Simulation summary

Within optPBE-vdW, Na2OsRuF12 (C2) (remark: doubtful: it includes the strain energy of another functional's geometry) is found to have a ΔH_mix relative to NaRuF6 (P312) and NaOsF6 (P312) of 0.062 meV/atom.